{"formula": "rutile tin(IV) oxide", "case": "+1.6% uniaxial strain along [110]", "xc": "HISS", "lowest Γ-point phonon frequency excluding acoustic modes (imaginary reported as negative) [cm^-1]": 147.2}
{"formula": "NaCuAl2Se4", "sg": "I-4", "xc": "LC-ωPBE", "lowest Γ-point phonon frequency excluding acoustic modes (imaginary reported as negative) [cm^-1]": 57.16}
{"formula": "In2ZrF6", "sg": "P-3m1", "xc": "rVV10", "lowest Γ-point phonon frequency excluding acoustic modes (imaginary reported as negative) [cm^-1]": 26.44}
{"formula": "Al3P2As", "sg": "C222", "xc": "PET-OMAD-S (machine-learned potential)", "lowest Γ-point phonon frequency excluding acoustic modes (imaginary reported as negative) [cm^-1]": 94.00, "average lattice thermal conductivity at 300 K [W/mK]": 34.62, "average lattice thermal conductivity of the isotopically pure crystal at 300 K [W/mK]": 34.62}
{"formula": "antifluorite magnesium methanide", "case": "+3% biaxial strain in the (001) plane, other dimensions held", "xc": "DFT-HSE06", "lowest Γ-point phonon frequency excluding acoustic modes (imaginary reported as negative) [cm^-1]": 341.6}
{"formula": "GaAlN2", "sg": "Pmmn", "case": "at 2 GPa", "xc": "DFT-PBEsol", "lowest Γ-point phonon frequency excluding acoustic modes (imaginary reported as negative) [cm^-1]": 154.8, "average lattice thermal conductivity at 300 K [W/mK]": 19.01, "average lattice thermal conductivity of the isotopically pure crystal at 300 K [W/mK]": 19.12}
{"formula": "SnSiC", "sg": "P-3m1", "xc": "DFT-PBEsol", "lowest Γ-point phonon frequency excluding acoustic modes (imaginary reported as negative) [cm^-1]": 71.48}
{"formula": "MoMnFeAl", "sg": "P4mm", "xc": "MACE-MPA-0 (machine-learned potential)", "lowest Γ-point phonon frequency excluding acoustic modes (imaginary reported as negative) [cm^-1]": 136.4}